Calculations on Au<sub>2</sub>SiSe<sub>3</sub> (Cmc2<sub>1</sub>) with MVS yield a hole mass (harmonic mean over directions) of 0.820 m_e.

With r2SCAN-L, we obtain for SOI2 (P21/c) (at 1 GPa) a hole mass (harmonic mean over directions) of 0.833 m_e.